Computed values

compound; system; method; remark; result
HF₂⁻-mediated Ge–Si bond scission in the SiGe model cluster Ge(SiH₃)(OH)₂-SiH₃ in water; 2 additional explicit H₂O, etchant at 1 mol L⁻¹, associative reaction path; LC-ωPBE-D3(BJ)/SMD//B3LYP-D4; "this method missed its lab check; the change with temperature is unreliable; ωB97M-V's barriers for Ge and SiGe are far above those from measured etch rates"; log10(k_Eyring/s⁻¹) per bond at 80 °C with 1 mol/L etchant -10.5
the aqueous cleavage of the Ge-O bond of Ge(OH)3-OGe(OH)3 (a cluster model of GeO2) by acid hydrolysis with H3O⁺; 3 further explicit waters, etchant at 1 mol/L, associative path; LC-ωPBE-D3(BJ)/SMD//B3LYP-D4; "this method missed its lab check; the change with temperature is unreliable; probably too high, as the hydronium must stay beside the bond"; "log10(k_Eyring/s⁻¹) per bond at 80 °C with 1 mol/L etchant 2.2; log10(k_Eyring/s⁻¹) per bond at 160 °C with 1 mol/L etchant 2.0"
aqueous cleavage of the Zn-O bond of Zn(OH)(H2O)2-OIn(OH)2(H2O) (a cluster model of an oxide of In, Ga, Zn or Sn, such as IGZO or ITO) by oxalic acid; 3 extra explicit H2O, [etchant] = 1 M, incoming ligand coordinates to the metal first; LC-ωPBE-D3(BJ)/SMD//B3LYP-D4; "this method missed its lab check; the change with temperature is unreliable; rough, as its top isn't a saddle; the metal has fewer neighbors than in many solids, so may react far more easily than its film; the metal may hold too few waters; ωB97M-V's barriers on metals are below measured ones; forms with a further bridge, which can be much lower, were left out"; log10(k_Eyring/s⁻¹) per bond at 80 °C with 1 mol/L etchant 7.4
the aqueous oxidation of the Ge-Si bond of Ge(SiH3)F2-SiH3 (a cluster model of SiGe) by H2O2; 3 further explicit waters, etchant at 1 mol/L, multistep oxidation; PBE0-D3(BJ)/SMD//B3LYP-D4; "this method missed its lab check; the change with temperature is unreliable; ωB97M-V's barriers for Ge and SiGe are far above those from measured etch rates"; log10(k_Eyring/s⁻¹) per bond at 80 °C with 1 mol/L etchant 0.8
hydrolysis of the Si–O bond of Si(OH)F₂-OH in aqueous solution; extra explicit H2O: 3, medium: pure water, mechanism: associative; DLPNO-CCSD(T)/CBS//B3LYP-D4 plus ωB97M-V/SMD solvation; "this method missed its lab check; the change with temperature is unreliable; a lower path may exist"; "log10 of the Eyring rate constant per bond (s⁻¹) in pure water at 80 °C 0.0; log10 of the Eyring rate constant per bond (s⁻¹) in pure water at 160 °C 0.9"
rupture of the Si–Br bond in SiH₃-Br by hydrolysis in aqueous medium with HF as promoter; 3 additional explicit H₂O, etchant at 1 mol L⁻¹, associative reaction path; ωB97M-V/C-PCM//B3LYP-D4; "this method missed its lab check; the change with temperature is unreliable; rough, as its top isn't a saddle"; log10(k_Eyring/s⁻¹) per bond at 80 °C with 1 mol/L etchant 6.5
aqueous oxidation of the Si-Si bond of SiF-Si under the dimer of a nine-atom cage cut from Si(100) and capped with H (a cluster model of silicon) by peracetic acid; explicit solvation by 3 extra waters, 1 molar etchant, oxidation in more than one elementary step; r²SCAN-D4/SMD//B3LYP-D4; "this method missed its lab check; the change with temperature is unreliable"; log10(k_Eyring/s⁻¹) per bond at 80 °C with 1 mol/L etchant 2.5
the aqueous cleavage of the Ge-O bond of Ge(OH)3-OH by F⁻; 3 further explicit waters, etchant at 1 mol/L, associative path; ωB97M-V/C-PCM//B3LYP-D4; "this method missed its lab check; the change with temperature is unreliable"; log10(k_Eyring/s⁻¹) per bond at 80 °C with 1 mol/L etchant 2.5
NH₃-induced Si-F cleavage in Si(SiH₃)₃-F (halogen-etched Si cluster model, aqueous); 3 additional explicit H₂O, etchant at 1 mol L⁻¹, associative reaction path; DLPNO-CCSD(T)/CBS//B3LYP-D4 plus ωB97M-V/SMD solvation; "this method missed its lab check; the change with temperature is unreliable"; log10(k_Eyring/s⁻¹) per bond at 80 °C with 1 mol/L etchant -1.9
the aqueous cleavage of the Si-Si bond of Si(OSiH3)3-SiH3 (a cluster model of silicon under its native oxide) by F⁻; 3 further explicit waters, etchant at 1 mol/L, associative path; LC-ωPBE-D3(BJ)/SMD//B3LYP-D4; "this method missed its lab check; the change with temperature is unreliable"; log10(k_Eyring/s⁻¹) per bond at 80 °C with 1 mol/L etchant -0.9
Si–O bond cleavage in SiH₂(OSiH₃)–OSiH₃ (HSQ cluster model) by HF in aqueous solution; 3 additional explicit H₂O, etchant at 1 mol L⁻¹, associative reaction path; LC-ωPBE-D3(BJ)/SMD//B3LYP-D4; "this method missed its lab check; the change with temperature is unreliable"; log10(k_Eyring/s⁻¹) per bond at 80 °C with 1 mol/L etchant 3.8
aqueous cleavage of the Si-O bond of SiF3-OSi(CH3)3 (a cluster model of a silylated oxide or low-k film) by acid hydrolysis with H3O⁺; 3 additional explicit H₂O, etchant at 1 mol L⁻¹, associative reaction path; LC-ωPBE-D3(BJ)/SMD//B3LYP-D4; "this method missed its lab check; the change with temperature is unreliable"; "log10(k_Eyring/s⁻¹) per bond at 80 °C with 1 mol/L etchant -0.3; log10(k_Eyring/s⁻¹) per bond at 160 °C with 1 mol/L etchant 0.2"
aqueous cleavage of the Si-O bond of Si(CH=CH2)(OH)2-OSiH3 (a cluster model of a low-k film or a silane's monolayer) by water; extra explicit H2O: 3, medium: pure water, mechanism: associative; r²SCAN-D4/SMD//B3LYP-D4; "this method missed its lab check; the change with temperature is unreliable"; "log10 of the Eyring rate constant per bond (s⁻¹) in pure water at 80 °C -1.3; log10 of the Eyring rate constant per bond (s⁻¹) in pure water at 160 °C -0.5"
splitting of the Hf–N bond of Hf(OH)₃-NHHf(OH)₃ (a molecular model of the oxidised surface of hafnium nitride) on reaction with HCl in water; 3 extra explicit H2O, [preassociated etchant] = 1 M, via initial coordination of the entering group to the metal; PBE0-D3(BJ)/SMD//B3LYP-D4; "this method missed its lab check; the change with temperature is unreliable; the metal has fewer neighbors than in many solids, so may react far more easily than its film; the metal may hold too few waters; ωB97M-V's barriers on metals are below measured ones; forms with a further bridge, which can be much lower, were left out"; base-10 logarithm of the per-bond Eyring rate in s⁻¹ at 80 °C and a pre-associated etchant concentration of 1 mol L⁻¹ 4.3
aqueous cleavage of the B-O bond of B(OH)2-OH by H2O2 (keeping its O-O bond); 3 additional explicit H₂O, etchant at 1 mol L⁻¹, associative reaction path; DLPNO-CCSD(T)/CBS//B3LYP-D4 plus ωB97M-V/SMD solvation; "this method missed its lab check; the change with temperature is unreliable"; log10(k_Eyring/s⁻¹) per bond at 80 °C with 1 mol/L etchant 1.1
F⁻-induced Al–O bond scission in the Al₂O₃ model cluster Al(OH)F(H₂O)-OAl(OH)₂(H₂O) in water; 3 extra explicit H2O, [etchant] = 1 M, incoming ligand coordinates to the metal first; ωB97M-V/C-PCM//B3LYP-D4; "this method missed its lab check; the change with temperature is unreliable; the metal has fewer neighbors than in many solids, so may react far more easily than its film; the metal may hold too few waters; ωB97M-V's barriers on metals are below measured ones; forms with a further bridge, which can be much lower, were left out"; log10(k_Eyring/s⁻¹) per bond at 80 °C with 1 mol/L etchant 9.5